Ga substituting for one W atom at a depth of 5.1 Å in Si-terminated tetragonal WSi2(112) by rev-vdW-DF2 -> signed vertical distance of Ga above the clean slab's top atoms -5.03 angstrom, off-site relaxation distance of gallium 0.08 angstrom, shortest Ga–Si distance 2.68 angstrom, shortest Ga–W distance 3.15 angstrom, atoms-in-molecules (AIM) charge of gallium 0.28 e, maximum host-atom displacement 0.18 angstrom
clean W(110), bis(ethylcyclopentadienyl)ruthenium adsorbed on a full inhibitor layer of butanal (bound by butanal → C4H7O* + ½ H2; 4.0 per nm²), 1.48 nm² periodic slab, gas held at 10 Pa by transition-state theory on rev-vdW-DF2//r2SCAN+rVV10 (remark: not checked against measurements; with estimated vibrations) -> log10(equilibrium coverage) of the molecularly adsorbed species at 250 °C, as a fraction of sites and with reactions neglected -9.7
H interstitial in amorphous In-Ga-Zn-O (In:Ga:Zn = 1:4:1), 174-atom supercell, sample 7 by r²SCAN (remark: a learned potential made the glass; not checked against measurements; the RPA puts such levels lower in energy) -> +1/-1 charge-state transition level measured downward from the CBM (each charge at its preferred site, non-hydride configurations excluded at -1) -0.58 eV, +1/-1 transition level depth below the conduction band edge, from the global-minimum site of each charge state -0.58 eV
Ir(111) with a quarter monolayer of O adsorbed at fcc hollows in a (2×2) pattern, Br atom (bonded to H, and to Ir of the surface; donating an H bond to O) of intact adsorbed HBr, 0.98 nm⁻² coverage by r2SCAN on r2SCAN+rVV10 geometries (remark: at best metastable, as a reacted form is lower) -> Br Bader charge (ground state) -0.07 e, Br Bader charge (core-hole state, incl. hole charge) 0.27 e, adsorbate Bader electron gain in the core-hole state (overstates charge transfer) 0.49
gas-phase reaction Ru(tmm)(CO)2 + SiH3NHSiH3 → RuH(N(SiH3)2)(tmm)(CO)2, second reactant: a molecular model of an imide bridge; surface modeled: silicon nitride; tmm: trimethylenemethane by transition-state theory with Eckart tunneling on ωB97M-V//ωB97X-D3(BJ) (remark: not checked against measurements; in ωB97M-V at 300 °C it's limited by the product's own Gibbs energy, so only an upper bound; the pair has a much lower bound form, so the molecule may stay on the site instead; a species has a lower, rearranged form; needs a change of spin, so may be far slower; a species is a high-lying triplet, not what would really form) -> decadic logarithm of the fraction of reactive collisions for the singlet pathway in the infinite-pressure limit at 100 °C -27.2, decadic logarithm of the fraction of reactive collisions for the singlet pathway in the infinite-pressure limit at 200 °C -22.4, decadic logarithm of the fraction of reactive collisions for the singlet pathway in the infinite-pressure limit at 300 °C -19.2, decadic logarithm of the fraction of reactive collisions for the singlet pathway in the infinite-pressure limit at 400 °C -16.9
the gas-phase reaction AlMe2(OiPr) + HF → AlMe2F + iPrOH by transition-state theory on ωB97M-V//PBE0-D3(BJ) (remark: not checked against measurements; the reactants first form a complex; the barrier from the reactants' complex may be much higher) -> log10 of the rate per molecule in s⁻¹ at a co-reactant partial pressure of 100 Pa and 200 °C 6.9, log10 of the rate per molecule in s⁻¹ at a co-reactant partial pressure of 100 Pa and 300 °C 6.2, log10 of the rate per molecule in s⁻¹ at a co-reactant partial pressure of 100 Pa and 400 °C 5.7
diamond cubic silicon, point defect Sc(i), μ_tot(q = +3) = 0 μB, μ_tot(q = +2) = 1 μB by DD-r2SCAN (remark: such values missed their lab check) -> spectral width of the emission at T = 0 K (e⁻ capture, initial q = +3) 0.10 eV
elementary step CH3C(CH)CH3* → CH3C(C)CH3* + H* on the Al-terminated (110) surface of γ-TiAl by rev-vdW-DF2 (remark: this method missed its lab check) -> activation energy from the adsorbed reactant 0.37 eV
N on O's site in amorphous Ga-Zn oxide (Ga:Zn = 1:5), at an O site originally bonded to Ga at 1.81 Å, Zn at 1.86 Å, Zn at 1.92 Å by HSE06 (relaxed in HSE06) (remark: a learned potential made the glass; not checked against measurements, and a related check on crystals missed; one site in one model; includes a lasting rearrangement of the glass) -> trap depth E_c − E_t (+/0) 0.43 eV, trap level E_t − E_v (+/−) 2.04 eV, trap level E_t − E_v (+/0) 2.13 eV
gas-phase DI channel e⁻ + RuH(CO)2 → 2e⁻ + Ru(CO)2⁺ + H by B2GP-PLYP-D3(BJ)//ωB97X-D3(BJ) (remark: not checked against measurements) -> thermochemical threshold E_th(0 K) 10.17 eV
pair of neutral Se and La atoms in vacuum, vs. E_cm, classical scattering on the repulsive part of V(r), lowest state found by scalar-relativistic Hartree-Fock (remark: not checked against measurements) -> momentum-transfer cross section at 100 eV 5.54 Å², momentum-transfer cross section at 300 eV 3.37 Å², momentum-transfer cross section at 1000 eV 1.81 Å², momentum-transfer cross section at 3000 eV 0.947 Å²
electron-induced loss of a singly charged hydrogen cation from gas-phase CH2I leaving neutral CHI and 2 free electrons by CCSD(T)//ωB97X-D3(BJ) (remark: not checked against measurements; a ground state's spin is unsure; spin-contaminated) -> thermochemical threshold E_th(0 K) 17.99 eV
one Ru atom on ideal, vacancy-free freestanding monolayer graphene by HSE06+rVV10 on r2SCAN+rVV10 geometries (remark: not checked against measurements) -> penetration barrier through the sheet from the landing site 8.49 eV
bare TiN(100) vs. amorphous SiO2 (4.1 OH nm⁻²), initial uptake of (2,4-dimethylpentadienyl)(ethylcyclopentadienyl)ruthenium after the inhibitor butylphosphonic acid (100 Pa; a layer with a one-molecule gap in each cell wherever it stays), gas-phase precursor at a pressure of 10 Pa by transition-state theory on rev-vdW-DF2//r2SCAN+rVV10 (no better than guessing on published processes) (remark: this method missed its lab check on sticking probabilities; first steps on ideal surfaces, not a film's selectivity; one patch of a glass that a learned potential made; the slab has a lower form; this approach missed its lab check on selectivity; uptake on SiO2 is rough; uptake on TiN(100) may be too low) -> log10 of the uptake rate ratio, TiN(100) versus SiO2, 150 °C -45.3, log10 of the uptake rate ratio, TiN(100) versus SiO2, 250 °C -37.0, log10 of the uptake rate ratio, TiN(100) versus SiO2, 350 °C -31.2
pair of neutral He and Mo atoms in vacuum, lowest electronic state found, interaction energy divided by the bare nuclear Coulomb repulsion by scalar-relativistic r2SCAN (remark: not checked against measurements) -> interatomic screening function at 1.3 Å separation 0.00666, interatomic screening function at 1.4 Å separation 0.00504, interatomic screening function at 1.5 Å separation 0.00371, interatomic screening function at 1.6 Å separation 0.00277, interatomic screening function at 1.8 Å separation 0.00163, interatomic screening function at 2 Å separation 0.00104
Zn and Ge co-doped wurtzite GaN (4.17% and 4.17% of cation sites, respectively), zero stress, single Ga44Zn2Ge2N48 SQS, monodomain state by r²SCAN (remark: not checked against measurements) -> C11 357 GPa, C12 131 GPa, C13 94 GPa, C33 394 GPa, C44 96 GPa
cassiterite (stannic oxide), point defect Co(i), in the lowest-energy configuration along its migration path by HSE (remark: the supercell may bias an open shell's anisotropy; not checked against measurements) -> lowest principal value of the defect elastic dipole, q = +2, Fermi energy at the valence-band maximum (expansion positive) 5.0 eV, intermediate principal value of the elastic dipole tensor (positive = expansive) for charge state +2, Fermi level at the VBM 9.7 eV, most positive principal value of the elastic dipole tensor for charge state +2, Fermi level pinned at the VBM (positive for an expansive defect) 15.9 eV
interstitial N at the (101) twin boundary in NiSi with the MnP structure, area per solute atom of 1.01 nm² by RPBE (remark: not checked against measurements) -> ground-state-site segregation energy from an interstitial site in bulk NiSi (negative if energetically favourable) -1.07 eV
cubic SiC (3C, F-43m) with 3.7% of the carbon atoms replaced by nitrogen (1.8×10²¹ cm⁻³), periodically repeated neutral dopants, lattice constants fixed at the undoped r2SCAN values, no SOC by HSE06 on r2SCAN geometries (remark: not checked against measurements) -> valence-band shift ΔE_v relative to the undoped crystal, aligned at the host cores -0.075 eV, Bloch spectral weight of the VB edge 96 %, nitrogen character of the valence band edge 0.9 %, doping-induced conduction band edge shift (aligned at the host cores) -0.134 eV, unfolded spectral weight of the conduction band minimum 99 %, N-projected weight of the conduction-band edge 1.6 %
second transition state in the aqueous oxidation of the Si-Si bond of SiHF2-SiH3 (a cluster model of silicon) by peracetic acid, 3 further explicit waters, etchant at 1 mol/L, multistep oxidation; at this point: 2 Si-O bonds form, Si-Si breaks and O-O breaks by B3LYP-D4/C-PCM -> Si-Si bond distance (bond to the leaving group) 2.444 angstrom, absolute value of the imaginary frequency 476 cm^-1, forming Si–O bond distance 2.849 angstrom, angle between the forming bond and the leaving-group bond 105 °
low-density a-InGaZnO4 model with ρ = 5.53 g·cm⁻³, Zn atom (bonded to 4 O; 3.97 Å from the defect) at interstitial H (charge -1; as H on metal; nearest metals Zn at 1.7 Å, In at 1.9 Å, Zn at 2.9 Å, In at 2.9 Å and In at 3.4 Å) by r²SCAN (remark: not checked against measurements; a learned potential made the glass; usually not the lowest form at this charge; without the cell's charged background, about 0.2 eV higher per unit of positive charge; with the core hole its sign may differ) -> Zn 1s binding energy shift in the initial-state approximation, relative to the Zn mean in the pristine film 0.00 eV, Zn 1s binding energy shift without final-state effects, relative to the same atom in the absence of the defect -0.22 eV
interstitial H near the interface of amorphous ZrO2 on amorphous Al2O3, 3.3 Å into the amorphous ZrO2 from interface 1, bonded to 1 O at charge +1, bonded to 2 Zr at charge -1 by HISS (remark: one site in one model; the same calculation in HSE06 missed its lab check) -> +1/-1 trap level above the valence band edge of amorphous ZrO2 4.48 eV
aqueous conversion of [CuF2(H2O)4] (octahedral, doublet) to [CuF2(H2O)2] (square planar, doublet), balanced with H2O(l) by ωB97M-V/SMD//B3LYP-D4 with no outer waters (remark: not checked against measurements) -> Gibbs energy change under standard-state conditions at 25 °C -1.0 kJ/mol
adsorbate-free AlN(10-10), reaction HfCl4 → HfCl3* + Cl* (dissociative adsorption), surface cell area 0.93 nm² by HSE06-D3(BJ)//r2SCAN+rVV10 (remark: not checked against measurements) -> E_ads of the unreacted molecule (negative = bound) -5.66 eV